Calculated properties

r2SCAN+rVV10 gives atomic N adsorbed on hydroxylated wurtzite ZnO(10-10), with 3.0 terminal OH, 3.0 bridging OH and 3.0 H2O per nm² (coverage 0.75 per nm²) (remark: at best metastable, as a reacted form is lower in r2SCAN+rVV10; a bond of the surface opens) a shortest bond from adsorbate N to surface Zn of 1.95 Å, a shortest bond from adsorbate N to surface O of 1.42 Å and a shortest hydrogen bond donated by surface O-H groups, H···N distance of 1.60 Å.